| formula | symmetry | functional | formation enthalpy [eV per atom] |
|---|---|---|---|
| NaBTeO5 | Cc | r²SCAN | -1.7 |